First-principles data

With RPBE, we obtain for O interstitial at the asymmetric 22° (10 -9 -1 7)/(5 -11 6 7) grain boundary in hcp Ru (136 sites prescreened with a machine-learned potential, this one at rank 70 from the most stable, 0.84 solute atoms per square nanometre) (remark: not checked against measurements) an energy of segregation from the most favorable bulk Ru site (negative for exothermic segregation) of -0.86 eV.